Calculated properties

compound, system, theory, remark, shift of the onset of the O K-edge absorption (relative to the same atom without the defect) [eV], shift of the centroid of the O K-edge absorption (relative to the same atom without the defect) [eV]
low-density a-InGaZnO4 model with ρ = 4.75 g·cm⁻³, "O atom (neighbours Zn at 1.89 Å (which has 3 O), Ga at 1.92 Å (4 O), Ga at 2.13 Å (5 O), In at 2.22 Å (5 O); 1.81 Å from the defect) at an O vacancy (charge +2; the missing O was bonded to 1 In, 1 Ga and 2 Zn; nearest metals Zn at 2.0 Å, Ga at 2.1 Å, Zn at 2.1 Å, In at 2.9 Å and Zn at 3.1 Å)", r2SCAN with a full core hole, such values missed their lab check; a learned potential made the glass, 0.81, 0.20